| formula | space group | theory | result |
|---|---|---|---|
| ZrSiCSn | P3m1 | PBEsol | DOS within ~0.2 eV of E<sub>F</sub> 0.546 states/eV per atom; average Fermi velocity 2.678 10⁵ m/s |
| LaPtP | P6<sub>3</sub>/mmc | r²SCAN | 300 K lattice-scattering resistivity in the basal plane 32.25 μΩ-cm; phonon-limited resistivity along the c axis at room temperature 93.04 μΩ-cm; λ 0.247; mean free path of electrons at room temperature 8.040 nm |